Relaxed structures from a DFT study of an O vacancy near the interface of amorphous Al2O3 on monolayer MoS2

They can include metastable forms and reference structures, such as a clean host or a free molecule. Learned potentials proposed many of the starting structures, and made any amorphous part.

A periodic cell (Al120H16Mo32O187S64, charge +1, net moment 1 μB), relaxed in HSE06+D3(BJ):
419
Lattice="12.6898 10.9897 0 -12.6898 10.9897 0 0 0 19.6064" pbc="T T T"
S -1.173 4.458 1.548
S 0.412 7.206 1.535
S 3.599 7.195 1.547
S 0.389 1.721 1.617
S -4.353 4.458 1.557
S 1.992 4.455 1.564
S -5.937 7.203 1.569
S -2.774 7.215 1.555
S 6.763 7.2 1.568
S -10.674 9.942 1.578
S -7.511 9.947 1.566
S 8.344 9.949 1.568
S 11.483 9.948 1.582
S -4.351 9.954 1.568
S -1.209 9.957 1.572
S 2.014 9.951 1.569
S 5.184 9.95 1.558
S -9.096 12.7 1.558
S -5.93 12.7 1.565
S -2.764 12.702 1.572
S 0.387 12.72 1.624
S 3.595 12.704 1.565
S 6.758 12.701 1.561
S 9.925 12.697 1.565
S -7.514 15.443 1.559
S -4.345 15.446 1.566
S 1.988 15.444 1.588
S 5.167 15.445 1.565
S -1.171 15.453 1.573
S -2.766 18.201 1.57
S 0.413 18.192 1.554
S 3.594 18.184 1.562
Mo 3.586 3.541 3.097
Mo -2.759 3.551 3.092
Mo 0.405 3.562 3.116
Mo -4.348 6.285 3.097
Mo -1.174 6.295 3.075
Mo 2 6.295 3.082
Mo 5.171 6.28 3.099
Mo -9.089 9.021 3.102
Mo -5.929 9.036 3.108
Mo -2.77 9.039 3.111
Mo 0.394 9.031 3.078
Mo 3.601 9.021 3.087
Mo 6.762 9.035 3.104
Mo 9.921 9.039 3.121
Mo -10.684 11.791 3.097
Mo -7.518 11.784 3.1
Mo -4.352 11.783 3.108
Mo -1.189 11.779 3.118
Mo 2.005 11.793 3.1
Mo 5.174 11.782 3.099
Mo 8.337 11.782 3.101
Mo 11.504 11.778 3.114
Mo -5.934 14.53 3.106
Mo -2.756 14.539 3.109
Mo 3.586 14.529 3.111
Mo 6.755 14.53 3.103
Mo 0.403 14.552 3.136
Mo -4.346 17.274 3.105
Mo -1.172 17.284 3.101
Mo 2.001 17.283 3.101
Mo 5.17 17.27 3.108
Mo 0.397 20.022 3.093
S 0.412 1.718 4.642
S -4.343 4.455 4.638
S -1.182 4.49 4.62
S 2.003 4.477 4.635
S -5.929 7.2 4.643
S -2.753 7.2 4.628
S 0.411 7.206 4.617
S 3.583 7.197 4.631
S 6.755 7.201 4.64
S -10.697 9.938 4.596
S -1.173 9.942 4.644
S 1.99 9.929 4.581
S 5.17 9.948 4.637
S -7.516 9.953 4.643
S -9.1 12.699 4.629
S -5.938 12.699 4.645
S -2.768 12.705 4.646
S 3.593 12.69 4.631
S 6.754 12.699 4.642
S 9.922 12.712 4.63
S -7.524 15.441 4.641
S -4.347 15.443 4.647
S 5.172 15.439 4.648
S -1.183 15.476 4.646
S -2.756 18.193 4.642
S 0.415 18.199 4.637
S 3.587 18.187 4.646
S -1.172 20.939 4.649
S -4.349 9.954 4.653
S 8.336 9.957 4.653
S 0.411 12.698 4.653
S 2.005 15.463 4.654
H 1.987 10.563 6.566
H -10.705 10.658 6.591
H -4.377 18.017 6.738
H -4.358 6.983 6.786
H 9.033 13.08 7.066
O -1.268 3.515 7.33
H -9.468 13.326 7.333
H 3.272 13.309 7.288
H -3.357 13.411 7.321
O 2.301 13.597 7.316
O 2.263 2.64 7.379
O 2.291 10.851 7.436
O -1.317 14.551 7.395
O -10.407 10.915 7.472
O -2.109 20.14 7.615
O -1.012 6.563 7.711
O -4.169 6.879 7.726
O -2.131 9.123 7.7
O -0.995 17.585 7.688
O -4.174 17.897 7.673
O -0.332 0.665 7.824
O 9.429 12.692 7.848
O -7.947 13.035 7.823
O 4.741 13.019 7.775
O 0.744 8.886 7.916
O -0.327 11.623 7.923
O 0.776 19.891 7.853
O -3.107 12.792 8.009
O -6.047 15.542 7.983
O 6.636 15.545 8.03
Al -1.459 2.033 8.144
Al -0.65 4.878 8.142
O 1.098 5.341 8.109
O 3.848 15.757 8.13
O 1.1 16.335 8.09
Al -2.437 18.545 8.126
Al 1.351 1.327 8.246
O 3.856 4.778 8.154
Al -2.441 7.521 8.196
Al 1.398 12.267 8.175
Al -0.655 15.911 8.159
Al -0.671 20.874 8.187
Al 0.771 7.135 8.343
Al -0.702 9.872 8.274
Al 0.805 18.141 8.295
O 2.748 18.573 8.326
O 2.728 7.563 8.362
O 4.536 9.895 8.433
Al -1.24 13.132 8.373
Al -7.43 14.604 8.429
Al 5.248 14.585 8.412
Al 2.2 4.036 8.531
Al -10.159 9.388 8.468
Al 2.503 9.36 8.501
O -8.126 9.923 8.45
Al 2.186 14.996 8.47
Al -5.572 6.072 8.616
O -7.078 7.134 8.587
O 5.613 7.122 8.59
Al -5.564 17.06 8.561
Al -7.499 11.622 8.737
Al 5.146 11.597 8.709
Al 3.955 6.402 8.804
Al 3.954 17.387 8.775
O 6.813 12.079 9.145
O 0.541 13.721 9.082
O 0.556 2.793 9.232
O -5.836 12.144 9.197
Al -7.168 8.73 9.363
Al 5.503 8.723 9.356
Al 8.525 12.434 9.376
Al -4.118 12.495 9.434
O 2.375 12.07 9.643
O -10.308 12.104 9.679
O -2.576 18.187 9.818
O -1.79 1.944 9.905
O -1.089 4.813 9.871
O -2.576 7.157 9.891
O -1.087 15.863 9.908
O 0.23 7.302 10.048
O 0.267 18.326 10
O -0.657 20.921 9.969
O -0.691 9.894 10.063
O 9.354 11.072 10.108
O 2.67 3.747 10.212
O -5.822 9.421 10.21
O 6.856 9.372 10.21
O -10.522 9.672 10.227
O -3.29 11.131 10.177
O -1.71 13.04 10.158
O -7.38 14.427 10.238
O 5.244 14.358 10.203
O 2.59 14.706 10.164
O -5.103 6.206 10.321
O 2.15 9.63 10.267
O -5.057 17.12 10.258
O 4.852 11.518 10.52
O -7.809 11.557 10.542
O 3.706 17.127 10.532
O 3.726 6.15 10.569
Al 1.538 13.32 10.616
O 8.026 13.592 10.625
Al 1.642 2.378 10.685
Al -0.867 3.257 10.682
O -4.62 13.662 10.692
Al -1.152 17.473 10.736
Al -1.159 6.373 10.763
Al 11.221 11.298 10.772
O -8.017 8.559 10.89
O 4.637 8.562 10.875
Al 0.563 8.842 10.944
Al -1.406 11.322 10.852
Al -6.445 12.946 10.895
Al 6.215 12.907 10.863
Al -1.029 14.463 10.944
Al 0.588 19.883 10.863
Al 8.215 10.136 11.011
Al -4.45 10.156 11.018
Al -9.55 11.135 10.951
Al 3.107 11.125 10.954
Al 3.985 15.402 11.091
Al 4.025 4.449 11.151
Al -3.748 18.152 11.217
Al -3.747 7.129 11.294
O 0.156 0.955 11.368
O 0.273 11.863 11.382
Al 3.398 7.577 11.633
Al 3.46 18.527 11.636
O -3.525 8.848 11.716
O 9.182 8.85 11.659
Al -7.051 9.988 11.72
Al 5.612 9.976 11.703
Al -5.827 16.577 11.729
Al -5.844 5.631 11.802
O 0.524 3.249 11.864
O 0.476 14.218 11.857
O -2.107 3.527 12.024
O -5.603 11.216 11.984
O 7.06 11.187 11.965
Al 8.864 14.122 12.047
O -2.446 6.226 12.119
Al -3.805 14.153 12.135
O -2.411 17.336 12.072
O 1.806 18.946 12.117
O 1.737 7.919 12.171
O -10.072 12.636 12.177
O 2.617 12.635 12.151
O -0.121 5.685 12.294
O -2.166 14.754 12.291
O 5.331 15.959 12.295
O -0.071 16.709 12.293
O -0.641 19.436 12.254
O 5.382 4.964 12.356
O -0.657 8.421 12.377
O -8.784 10.331 12.408
O 3.89 10.323 12.406
O 10.632 10.84 12.432
O -2.017 10.857 12.505
O 7.707 6.848 12.624
O 5.89 13.29 12.621
O 2.918 15.314 12.622
O -4.943 4.338 12.674
O 2.923 4.354 12.694
O -4.923 6.816 12.74
O -6.738 13.337 12.661
O -4.869 15.387 12.797
Al 0.755 1.521 12.917
Al -2.215 9.132 12.929
Al 10.467 9.12 12.931
Al 0.81 12.487 12.92
Al 0.492 18.236 13.042
Al 1.017 4.41 13.135
Al -1.719 4.922 13.096
Al 1.048 15.396 13.103
Al 0.436 7.159 13.164
O -6.475 9.084 13.168
O 6.174 9.066 13.158
O -3.821 12.811 13.227
O 8.832 12.802 13.18
O 4.01 7.129 13.286
Al -1.675 16.252 13.299
O 4.045 18.112 13.314
Al -5.559 12.269 13.608
Al 7.097 12.27 13.598
Al 3.252 13.682 13.587
Al -2.344 12.024 13.749
Al 10.304 12.005 13.678
Al -9.463 13.703 13.668
Al 6.137 14.819 13.678
Al -9.586 10.803 13.835
O -11.32 10.98 13.777
O 1.43 10.988 13.804
Al -6.59 14.874 13.768
Al 3.17 10.823 13.859
Al -4.513 16.799 13.947
Al 3.426 5.594 14.02
Al 3.504 16.532 14.002
O -0.7 1.506 14.063
Al -4.513 5.742 14.091
Al -7.767 8.425 14.139
Al 4.907 8.387 14.132
O -0.666 12.544 14.07
O 1.509 13.819 14.142
O 1.487 2.825 14.162
O 1.57 5.849 14.18
O 9.191 8.877 14.228
O 1.699 16.691 14.222
O -0.493 4.305 14.336
O -3.003 4.782 14.332
O -3.322 8.91 14.343
O -0.462 15.345 14.388
O 4.39 14.855 14.473
O 4.386 3.911 14.589
Al 7.424 9.261 14.625
O -8.944 12.243 14.627
O 3.772 12.277 14.64
O -2.893 16.74 14.569
O -0.358 18.062 14.576
O -0.615 7.093 14.736
Al -5.172 9.209 14.685
O -6.07 5.268 14.796
O -5.71 10.971 14.813
O 6.871 10.973 14.782
O 6.922 13.632 14.811
O -5.753 13.673 14.839
O -1.064 20.625 14.83
O -9.079 9.465 14.891
O 3.686 9.497 14.919
O -5.909 16.391 14.909
O -0.985 9.756 15.019
Al -12.514 10.857 15.06
Al 0.311 10.88 15.13
O 9.762 11.347 15.159
O -2.868 11.517 15.29
Al -0.015 13.745 15.322
Al -0.102 2.755 15.384
O 6.042 8.226 15.457
O -6.635 8.312 15.464
Al 0.334 16.651 15.569
Al 0.103 5.572 15.684
O 3.754 5.975 15.739
O -4.136 6.599 15.684
Al 9.905 9.592 15.836
O 3.774 16.848 15.812
Al -2.46 6.959 15.919
Al -0.263 19.26 15.897
Al -2.728 4.228 16.026
Al -0.157 8.345 16.031
Al -2.664 9.798 15.983
O 1.042 20.538 16.144
O 0.466 1.202 16.233
O -1.869 2.698 16.224
O 1.177 9.55 16.161
O 0.602 12.237 16.233
Al 4.516 15.306 16.232
Al -2.637 17.404 16.274
Al -9.906 9.42 16.443
O -4.427 9.635 16.424
O 8.159 9.592 16.37
Al -8.677 12.301 16.371
Al 4.138 12.406 16.38
O 0.707 4.035 16.496
Al 4.332 4.424 16.494
O -1.615 5.525 16.495
Al 2.887 9.54 16.477
Al -5.912 13.542 16.546
O -1.973 19.048 16.523
Al -5.535 5.503 16.573
Al 7.069 11.013 16.615
O -1.649 13.732 16.557
Al 7.088 13.735 16.576
O 0.711 14.971 16.623
O 1.119 17.98 16.59
O 0.984 6.92 16.672
Al -5.593 10.949 16.659
Al 9.886 12.227 16.651
Al -5.748 16.624 16.722
O -1.178 16.555 16.723
O -4.299 4.127 16.77
O -1.817 8.307 16.782
Al -2.813 12.412 16.781
O -9.279 13.883 16.82
O 3.441 13.988 16.799
O -7.02 12.187 16.862
O 5.778 12.328 16.883
Al 2.7 6.619 17.028
O -6.673 15.054 17.046
O -4.081 16.85 16.987
Al -7.065 8.085 17.149
Al 5.474 8.146 17.126
O -9.745 11.083 17.149
O 8.205 12.395 17.118
O -4.56 12.544 17.145
O 5.985 15.076 17.052
Al 2.763 17.581 17.104
O 3.05 11.181 17.174
O -8.995 8.142 17.29
O 3.587 8.173 17.313
O 10.576 10.773 17.37
Al -0.976 15.046 17.529
Al 2.008 3.675 17.578
O -6.298 6.666 17.623
O -2.214 10.944 17.564
O 5.917 6.627 17.683
O -6.661 9.759 17.741
O 5.897 9.813 17.652
Al -11.386 11.66 17.653
Al 1.417 11.755 17.686
Al 2.135 14.75 17.696
O 2.965 5.1 17.893
H 11.284 10.621 18.013
H -1.418 10.81 18.101
O 2.728 16.253 18.199
H -7.203 10.166 18.419
H 5.43 10.239 18.374
O 1.536 2.251 18.537
O 0.366 10.773 18.611
O 1.669 13.287 18.607
O -12.374 10.716 18.68
H 0.649 10.174 19.299
H 0.639 21.013 19.251
H 1.023 2.257 19.364
H 1.136 13.297 19.423

A periodic cell (Al120H16Mo32O187S64), relaxed in HSE06+D3(BJ):
419
Lattice="12.6898 10.9897 0 -12.6898 10.9897 0 0 0 19.6064" pbc="T T T"
S -4.44 4.511 1.526
S -1.263 4.512 1.529
S 1.899 4.508 1.544
S 5.079 4.508 1.529
S 3.503 7.25 1.524
S -6.023 7.258 1.532
S -2.861 7.266 1.528
S 0.321 7.258 1.513
S 6.665 7.257 1.532
S -7.602 10.001 1.535
S -4.441 10.006 1.531
S -1.297 10.004 1.534
S 1.925 10.001 1.544
S 5.091 9.999 1.529
S 8.252 10.002 1.536
S -6.026 12.75 1.527
S 3.514 12.747 1.519
S -9.188 12.754 1.537
S -2.86 12.751 1.512
S 6.669 12.751 1.527
S 9.836 12.752 1.541
S -4.445 15.505 1.512
S -1.267 15.503 1.458
S 1.898 15.504 1.5
S 5.082 15.499 1.518
S 3.507 18.244 1.518
S -2.862 18.259 1.522
S 0.318 18.258 1.498
S 0.298 1.777 1.597
S -10.761 10 1.556
S 11.393 10.01 1.552
S 0.28 12.761 1.552
Mo -2.829 14.604 3.041
Mo 0.283 14.617 3.042
Mo -1.263 17.312 3.044
Mo 1.904 17.337 3.041
Mo -2.852 3.605 3.068
Mo 0.313 3.615 3.098
Mo 3.496 3.596 3.074
Mo -4.44 6.339 3.065
Mo -1.266 6.349 3.054
Mo 1.908 6.35 3.062
Mo 5.08 6.335 3.07
Mo -9.18 9.072 3.07
Mo -6.018 9.089 3.074
Mo -2.86 9.094 3.077
Mo 0.302 9.087 3.051
Mo 3.509 9.076 3.064
Mo 6.67 9.087 3.074
Mo 9.832 9.095 3.086
Mo -10.774 11.845 3.077
Mo -7.608 11.836 3.07
Mo -4.447 11.839 3.069
Mo -1.284 11.836 3.069
Mo 5.084 11.834 3.064
Mo 8.245 11.834 3.072
Mo 11.412 11.832 3.092
Mo 1.915 11.856 3.057
Mo -6.025 14.579 3.066
Mo 3.492 14.577 3.053
Mo 6.662 14.584 3.065
Mo -4.438 17.328 3.059
Mo 5.079 17.323 3.064
Mo 0.303 20.079 3.062
S 0.322 1.769 4.623
S -4.443 4.509 4.607
S -1.277 4.543 4.601
S 1.914 4.529 4.615
S 5.085 4.505 4.61
S 6.671 7.25 4.607
S -6.025 7.251 4.607
S -2.849 7.258 4.6
S 0.319 7.265 4.595
S 3.494 7.253 4.608
S -10.788 9.986 4.571
S -7.605 10.003 4.611
S -4.439 10.013 4.617
S -1.266 10.009 4.607
S 1.896 10.002 4.551
S 5.081 10.005 4.608
S 8.246 10.007 4.622
S 11.425 9.998 4.62
S -9.185 12.752 4.604
S -6.024 12.754 4.609
S -2.857 12.777 4.591
S 0.313 12.779 4.59
S 3.499 12.753 4.585
S 6.66 12.754 4.608
S 9.825 12.765 4.606
S -4.423 15.492 4.592
S -1.269 15.521 4.598
S 1.892 15.507 4.577
S 5.068 15.49 4.6
S -2.838 18.234 4.592
S 0.316 18.237 4.582
S 3.487 18.228 4.6
H 1.995 10.557 6.566
H -10.695 10.65 6.591
H -4.329 17.966 6.737
H -4.331 6.948 6.795
H 9.056 13.006 7.053
O -1.251 3.507 7.337
H -9.46 13.324 7.333
H -3.35 13.349 7.292
H 3.277 13.305 7.287
O 2.308 13.591 7.321
O 2.271 2.636 7.386
O 2.301 10.84 7.438
O -1.303 14.546 7.402
O -10.395 10.905 7.473
O -2.097 20.133 7.636
O -1.004 6.555 7.726
O -4.156 6.864 7.739
O -2.122 9.113 7.72
O -0.98 17.579 7.701
O -4.153 17.878 7.682
O -0.317 0.655 7.838
O -7.936 13.03 7.828
O 4.751 13.015 7.793
O 0.752 8.877 7.93
O -0.314 11.615 7.931
O 9.451 12.674 7.862
O 0.788 19.884 7.865
O -3.09 12.77 8.011
O -6.037 15.536 7.996
O 6.647 15.538 8.043
O 1.108 5.335 8.125
O 3.861 15.751 8.137
O 1.114 16.329 8.102
Al -2.421 18.536 8.143
Al -1.44 2.027 8.156
O 3.866 4.771 8.164
Al -0.64 4.87 8.153
Al -2.432 7.512 8.213
Al 1.409 12.26 8.182
Al -0.642 15.904 8.167
Al -0.658 20.865 8.204
Al 1.365 1.318 8.251
Al -0.692 9.866 8.287
Al 0.816 18.133 8.307
O 2.762 18.566 8.336
Al 0.778 7.128 8.358
O 2.739 7.557 8.375
O -8.108 9.921 8.447
O 4.55 9.891 8.444
Al -1.228 13.126 8.375
Al -7.42 14.597 8.437
Al 5.259 14.579 8.428
Al 2.21 4.029 8.541
Al -10.15 9.38 8.473
Al 2.511 9.355 8.51
Al 2.199 14.988 8.476
Al -5.563 6.062 8.633
O -7.065 7.129 8.591
O 5.627 7.115 8.598
Al -5.55 17.053 8.57
Al -7.484 11.617 8.739
Al 5.16 11.593 8.722
Al 3.967 6.396 8.813
Al 3.968 17.38 8.782
O 0.553 13.713 9.094
O 0.565 2.784 9.24
O -5.821 12.137 9.2
O 6.828 12.071 9.156
Al -7.152 8.728 9.361
Al 5.516 8.717 9.362
Al 8.54 12.426 9.389
Al -4.101 12.487 9.439
O 2.384 12.06 9.649
O -10.299 12.095 9.686
O -2.558 18.177 9.835
O -1.779 1.936 9.916
O -1.081 4.803 9.883
O -2.574 7.141 9.907
O -1.07 15.856 9.919
O 0.28 18.318 10.012
O -0.644 20.911 9.987
O 0.234 7.294 10.062
O -0.679 9.889 10.077
O 9.367 11.065 10.128
O 2.68 3.735 10.222
O -5.805 9.412 10.213
O 6.868 9.368 10.219
O -10.51 9.664 10.233
O -3.278 11.123 10.187
O -1.705 13.034 10.159
O -7.37 14.415 10.245
O 5.264 14.362 10.223
O 2.608 14.694 10.167
O -5.108 6.194 10.342
O 2.159 9.622 10.277
O -5.044 17.116 10.27
O 4.864 11.516 10.531
O -7.797 11.551 10.544
O 3.723 17.119 10.539
O 3.735 6.139 10.577
Al 1.555 13.313 10.629
O 8.039 13.581 10.64
Al 1.649 2.367 10.694
Al -0.861 3.25 10.697
O -4.607 13.655 10.697
Al -1.154 6.363 10.779
Al 11.231 11.288 10.787
Al -1.132 17.461 10.757
O 4.653 8.546 10.88
O -8.01 8.564 10.881
Al -1.395 11.319 10.863
Al -6.43 12.935 10.902
Al 6.226 12.903 10.886
Al -1.008 14.451 10.949
Al 0.601 19.87 10.882
Al 0.572 8.834 10.957
Al -4.437 10.146 11.028
Al 8.225 10.13 11.026
Al -9.537 11.127 10.956
Al 3.116 11.123 10.964
Al 3.993 15.391 11.108
Al 4.037 4.438 11.158
Al -3.73 18.142 11.231
Al -3.745 7.117 11.312
O 0.166 0.949 11.381
O 0.278 11.867 11.393
Al 3.409 7.569 11.64
Al 3.469 18.533 11.628
O -3.512 8.838 11.725
O 9.193 8.841 11.672
Al -7.041 9.978 11.726
Al 5.622 9.968 11.71
Al -5.809 16.571 11.743
Al -5.846 5.615 11.831
O 0.533 3.242 11.873
O 0.495 14.218 11.865
O -2.1 3.517 12.038
O -5.593 11.209 11.988
O 7.066 11.184 11.975
O -2.44 6.215 12.137
Al -3.789 14.144 12.139
Al 8.868 14.116 12.067
O -2.397 17.322 12.088
O 1.815 18.945 12.122
O 1.748 7.907 12.18
O -10.063 12.628 12.184
O 2.629 12.623 12.158
O -0.115 5.675 12.306
O -2.149 14.74 12.295
O 5.323 15.956 12.341
O -0.053 16.703 12.309
O -0.627 19.419 12.279
O 5.398 4.954 12.361
O -0.647 8.412 12.39
O -8.774 10.327 12.411
O 3.899 10.3 12.404
O 10.648 10.827 12.448
O -2.007 10.852 12.514
O 7.727 6.838 12.639
O 5.893 13.288 12.644
O 2.935 15.29 12.627
O -4.939 4.328 12.686
O 2.937 4.342 12.701
O -6.724 13.329 12.668
O -4.916 6.809 12.753
O -4.851 15.378 12.804
Al 0.766 1.512 12.93
Al -2.205 9.129 12.943
Al 10.48 9.106 12.944
Al 0.823 12.488 12.934
Al 1.027 4.401 13.146
Al -1.712 4.91 13.114
Al 1.07 15.381 13.131
Al 0.522 18.219 13.069
Al 0.447 7.148 13.177
O -6.467 9.081 13.176
O 6.191 9.056 13.161
O -3.808 12.801 13.231
O 8.84 12.79 13.194
O 4.025 7.114 13.29
Al -1.654 16.233 13.311
O 4.063 18.122 13.281
Al -5.544 12.263 13.616
Al 7.101 12.266 13.616
Al 3.268 13.677 13.625
Al 10.312 11.992 13.693
Al -9.451 13.694 13.675
Al 6.115 14.813 13.742
Al -9.571 10.79 13.843
O -11.307 10.971 13.789
O 1.435 10.971 13.796
Al -2.332 12.019 13.763
Al -6.575 14.866 13.776
Al 3.174 10.802 13.853
Al 3.437 5.582 14.027
Al 3.568 16.519 13.981
Al -4.489 16.786 13.962
O -0.692 1.499 14.073
Al -4.496 5.732 14.101
Al -7.752 8.401 14.149
Al 4.925 8.372 14.134
O -0.654 12.533 14.085
O 1.498 2.816 14.172
O 1.583 5.84 14.184
O 9.207 8.863 14.241
O 1.519 13.799 14.152
O 1.739 16.675 14.237
O -0.482 4.296 14.348
O -2.997 4.756 14.346
O -3.321 8.922 14.348
O -0.443 15.333 14.392
O 4.366 14.856 14.547
O 4.4 3.9 14.596
Al 7.44 9.248 14.636
O -8.932 12.234 14.635
O 3.801 12.242 14.626
O -2.869 16.721 14.583
O -0.315 18.044 14.61
O -0.602 7.078 14.747
Al -5.16 9.209 14.692
O -6.044 5.263 14.798
O -5.694 10.97 14.823
O 6.886 10.958 14.793
O 6.928 13.615 14.832
O -5.737 13.667 14.846
O -9.062 9.456 14.901
O 3.699 9.474 14.91
O -5.895 16.38 14.913
O -1.05 20.609 14.857
O -0.985 9.748 15.022
Al -12.498 10.838 15.075
Al 0.317 10.87 15.123
O 9.772 11.33 15.172
O -2.857 11.526 15.307
Al -0.102 2.744 15.395
Al -0.031 13.741 15.364
O 6.057 8.21 15.461
O -6.613 8.315 15.472
Al 0.353 16.611 15.608
Al 0.102 5.56 15.7
O 3.759 5.96 15.745
O -4.126 6.59 15.694
O 3.901 16.971 15.719
Al 9.919 9.571 15.855
Al -0.247 19.24 15.922
Al -2.745 4.215 16.047
Al -2.464 6.946 15.966
Al -0.153 8.335 16.032
Al -2.654 9.804 15.995
O 1.192 9.518 16.122
O 1.066 20.512 16.15
O 0.472 1.189 16.241
O -1.872 2.688 16.238
O 0.619 12.211 16.236
Al -2.601 17.36 16.302
O -4.413 9.63 16.436
O 8.172 9.577 16.382
Al -8.66 12.299 16.378
Al 4.158 12.364 16.364
Al 4.374 15.374 16.415
O 0.711 4.021 16.508
Al 4.346 4.416 16.503
O -1.617 5.506 16.514
Al -9.884 9.427 16.457
Al 2.893 9.51 16.465
O -1.955 19.021 16.54
Al -5.569 5.48 16.572
Al 7.083 10.998 16.629
Al -5.89 13.537 16.555
O -1.607 13.738 16.577
Al 7.058 13.725 16.597
O 0.753 14.967 16.609
O 1.162 17.934 16.638
O 0.987 6.901 16.688
Al -5.568 10.95 16.671
Al 9.884 12.213 16.663
Al -5.735 16.614 16.727
O -4.32 4.117 16.79
O -1.806 8.303 16.794
Al -2.778 12.426 16.802
O -9.269 13.877 16.827
O 3.412 13.883 16.79
O -1.151 16.508 16.756
O -7.003 12.184 16.869
O 5.789 12.299 16.901
Al 2.705 6.604 17.036
O 5.943 15.07 17.043
O -4.071 16.843 16.99
Al 2.843 17.597 17.006
Al 5.483 8.13 17.13
O 8.206 12.389 17.13
O -6.66 15.044 17.052
Al -7.038 8.088 17.156
O -9.736 11.088 17.158
O 3.069 11.136 17.168
O -4.538 12.543 17.154
O -8.968 8.159 17.308
O 3.597 8.153 17.312
O 10.571 10.757 17.387
Al 2.018 3.668 17.586
O -6.292 6.659 17.633
O -2.201 10.937 17.571
O 5.921 6.609 17.684
O 5.912 9.791 17.663
Al -11.378 11.659 17.664
Al 1.44 11.719 17.682
Al 2.127 14.67 17.68
Al -0.949 15.026 17.687
O -6.636 9.76 17.755
O 2.976 5.09 17.904
O 3.062 16.106 17.898
H 11.29 10.613 18.02
H -1.395 10.797 18.093
H -7.174 10.159 18.443
H 5.424 10.226 18.366
O 1.54 2.248 18.547
O 0.376 10.698 18.553
O 1.68 13.235 18.63
O 0.304 21.692 18.656
H 0.639 10.173 19.306
H 0.965 13.339 19.291
H 0.623 21.041 19.277
H 1 2.266 19.358
